{"formula": "tetragonal MgBa2Si2O7", "case": "face: (1 0 0)", "xc": "a search for surface states (r2SCAN)", "theoretical part of the gap that surface states fill [eV]": 1.27, "theoretical reach of filled surface states into the gap [eV]": 1.27, "theoretical reach of empty surface states into the gap [eV]": 0.00}
{"formula": "Hf2ScSrN4", "sg": "#12", "case": "(001)-oriented surface", "xc": "DFT-r2SCAN", "surface energy [J/m²]": 1.26}
{"formula": "Cd3Ni2Ti", "sg": "#227", "xc": "DFT-r2SCAN", "formation energy [eV per atom]": -0.21}
{"formula": "MgCu2SiSe3S", "sg": "#31", "case": "carriers: holes", "xc": "DFT-HSE06", "hole mass in HSE06, in the lightest direction [mₑ]": 0.44, "hole mass in HSE06, in the heaviest direction [mₑ]": 2.13, "assured density-of-states mass of the holes in HSE06 [mₑ]": 0.90, "complexity factor of the holes in HSE06": 1.1, "assured complexity factor of the holes in HSE06": 0.9, "least vertical distance from the holes' band to the next, near its edge, in HSE06 [eV]": 0.17}
{"formula": "ZnHfAs2", "sg": "#122", "xc": "r2SCAN+rVV10", "density [g/cm³]": 6.56, "energy above competing phases [meV/atom]": 279, "cohesive energy [eV/atom]": 4.04}
{"formula": "HfSc5N4", "sg": "#12", "xc": "DFT-r2SCAN", "shear modulus [GPa]": 109, "Young's modulus [GPa]": 264}
{"formula": "V12Re3Ru", "sg": "Pm-3m", "xc": "DFT-r2SCAN", "bulk modulus [GPa]": 248}
{"formula": "Zr20Y17N40", "sg": "#166", "xc": "DFT-r2SCAN", "volume [Å³ per atom]": 13.7}